Formula; Space group; System; Theory; Remark; Result
Li2CdSiS4; Pmn2_1, orthorhombic; holes in the valence band; r2SCAN with spin–orbit coupling; -; "S (600 K, doping 1e+18 cm⁻³) 701 μV K⁻¹; S (600 K, doping 1e+19 cm⁻³) 502 μV K⁻¹; S (600 K, doping 1e+20 cm⁻³) 305 μV K⁻¹; S (600 K, doping 1e+21 cm⁻³) 117 μV K⁻¹"
HfVF6; Fm-3m; -; HSE06 hybrid DFT; -; "electronic part of the relative permittivity (ε_el) 2.07; optical refractive index 1.44; birefringence Δn 0.000; below-gap reflectance 0.033; clamped-ion polarisability 8.50 Å³ per formula unit"
Rb2WBr6; C2/m, monoclinic; -; r2SCAN+U+rVV10; without LO-TO splitting; highest-frequency Γ mode without LO–TO splitting 216 cm-1
barium zinc oxysulfide; Cmcm, orthorhombic; for T = 600 K; r2SCAN meta-GGA; -; "third-order force as a percentage of the second-order force for classical thermal displacements 29; 4ph percentage of the scattering rate of heat-carrying modes 17; percent of lattice heat conduction due to interband phonon tunneling 14"